First-principles data

Crystal  Functional  DOS within ~0.2 eV of E$_F$ [states/eV per atom]
fcc In  LDA  0.453